Calculated properties

rocksalt SrO with 2 Sr replaced by Mg in a supercell of 16 formula units, one special quasirandom structure, stress-free by LDA (remark: not checked against measurements) → energy relative to 0.875 rock-salt SrO + 0.125 rock-salt MgO 172.1 meV per formula unit